| Compound | Symmetry | Method | Density of states at the Fermi level [per eV per atom] |
|---|---|---|---|
| La₄Ag₂N | C2/m | r2SCAN meta-GGA | 0.69 |
| V₁₂InAl₃ | Pmmm | r2SCAN meta-GGA | 0.86 |